DFT results

With PET-OMat-S+D3(BJ) (machine-learned potential), we obtain for GeSi3O8 (space group C2) (-2% biaxial strain in the (100) plane) an energy difference ΔE with respect to the unstrained lattice of 1.612 meV/atom and a direction-averaged in-plane stress σ_ip (positive for tension) of -0.962 GPa.
Calculations on ZnHgPb6Se8 (space group P2/m) ((001) plane strained biaxially by -1.2%) with MACE-MPA-0 (machine-learned potential) yield an energy difference ΔE with respect to the unstrained lattice of 1.066 meV/atom and a direction-averaged in-plane stress σ_ip (positive for tension) of -0.470 GPa.
With DFT-PBEsol, we obtain for SiGe (space group P3m1) (uniaxial strain ∥ [0001]: +2%, transverse dimensions constant) an energy difference ΔE with respect to the unstrained lattice of 4.467 meV/atom and a σ_uniaxial (tensile > 0) of 3.294 GPa.
Calculations on TiNbSr2O6 (space group P4/mmm) ((100) plane strained biaxially by +3%) with PET-OMAD-S (machine-learned potential) yield an energy difference ΔE with respect to the unstrained lattice of 24.91 meV/atom and a direction-averaged in-plane stress σ_ip (positive for tension) of 10.08 GPa.
Calculations on rock-salt MgSe (space group Fm-3m) (+1.5% uniaxial strain along [110]) with DFT-r2SCAN yield an energy difference ΔE with respect to the unstrained lattice of 1.591 meV/atom and a σ_uniaxial (tensile > 0) of 1.641 GPa.
Calculations on CoMnB8 (space group P2/m) ((001) plane strained biaxially by -1.5%) with SevenNet-l3i5 (machine-learned potential) yield an energy difference ΔE with respect to the unstrained lattice of 4.379 meV/atom and a direction-averaged in-plane stress σ_ip (positive for tension) of -6.392 GPa.
With CHGNet 0.3.0 (machine-learned potential), we obtain for a 2D form of Y2C2IBr (uniaxially strained by -1% along a shortest lattice vector) an energy difference ΔE with respect to the unstrained lattice of 0.202 meV/atom and an in-plane uniaxial stress (+ tensile, − compressive) of -0.286 N/m.
Calculations on GeSi7 (space group R3m) ((0001) plane strained biaxially by +1.6%) with PET-OMat-S (machine-learned potential) yield an energy difference ΔE with respect to the unstrained lattice of 6.571 meV/atom and a direction-averaged in-plane stress σ_ip (positive for tension) of 3.072 GPa.
Calculations on a 2D form of tin(IV) oxide (SnO2) (uniaxial ΔL/L_0 = +1% along the in-plane direction orthogonal to a shortest lattice vector) with rigid-ion Morse (force field) yield an energy difference ΔE with respect to the unstrained lattice of 1.364 meV/atom and an in-plane uniaxial stress (+ tensile, − compressive) of 1.431 N/m.
Calculations on diamond (carbon) ((001) plane strained biaxially by -2%) with DFT-PBEsol yield an energy difference ΔE with respect to the unstrained lattice of 17.40 meV/atom and a direction-averaged in-plane stress σ_ip (positive for tension) of -25.25 GPa.
Calculations on cubic barium metatitanate (uniaxial strain ε = -2.4% along [110]) with rigid-ion Morse (force field) yield an energy difference ΔE with respect to the unstrained lattice of 5.681 meV/atom and a σ_uniaxial (tensile > 0) of -6.023 GPa.
With PET-OMat-S (machine-learned potential), we obtain for Pt3Ru3La2B4 (space group P6/mmm) ((10-10) plane strained biaxially by -1%) an energy difference ΔE with respect to the unstrained lattice of 2.827 meV/atom and a direction-averaged in-plane stress σ_ip (positive for tension) of -3.276 GPa.
Calculations on Au2Rb2I5Cl (space group Cm) ((100) plane strained biaxially by -3%) with DFT-r2SCAN yield an energy difference ΔE with respect to the unstrained lattice of 8.591 meV/atom and a direction-averaged in-plane stress σ_ip (positive for tension) of -1.230 GPa.
With DFT-PBEsol, we obtain for zinc indium selenide (ZnIn2Se4) (space group I-4) ((001) plane strained biaxially by +2.25%) an energy difference ΔE with respect to the unstrained lattice of 3.925 meV/atom and a direction-averaged in-plane stress σ_ip (positive for tension) of 1.017 GPa.
Calculations on epsilon-dititanium nitride ((001) plane strained biaxially by -1%) with PET-OMat-S (machine-learned potential) yield an energy difference ΔE with respect to the unstrained lattice of 3.697 meV/atom and a direction-averaged in-plane stress σ_ip (positive for tension) of -4.841 GPa.
With DFT-r2SCAN, we obtain for SrCa2P2O8 (space group R-3m) (uniaxial strain ε = +2.4% along [0001]) an energy difference ΔE with respect to the unstrained lattice of 3.545 meV/atom and a σ_uniaxial (tensile > 0) of 4.234 GPa.